First-principles data

- Sc-doped tetragonal (P42/nmc) Hf0.5Zr0.5O2 with Sc on 6.25% of cation sites and compensating vacancies on 1.56% of O sites, εxx = εyy = +1% referred to the polar phase's (111) plane, this phase's own lowest-energy orientation, one SQS realization, Hf15Zr15Sc2O63: r2SCAN+rVV10 volume per cation site 33.48 Å³, mean in-plane stress (positive if tensile) 1.3 GPa
- wurtzite Ga0.75Sc0.25N with Al on 33.3% of the cation sites, stress-free, one quasi-random Ga20Al16Sc12N48 cell: r2SCAN+rVV10 volume per cation site 23.31 Å³, c/a ratio 1.574, mean internal parameter u 0.3867
- polar orthorhombic HfO2 whose cation sites are 6.25% Y and 3.12% Ti, with 1.56% of the O sites vacant to compensate, zero stress, one Hf29Y2TiO63 SQS supercell, coherent switching path through the t-phase: r2SCAN+rVV10 (remark: the tetragonal structure is distorted) volume per cation site (at the transition state) 33.36 Å³, calculated band gap (at the transition state) 3.26 eV
- polar orthorhombic (Pca21) ZrO2, (101) film at +2% biaxial strain: r2SCAN+rVV10 volume per cation site 34.68 Å³, mean polar displacement of the anions from their fluorite sites 0.264 Å, mean in-plane stress (positive if tensile) 6.6 GPa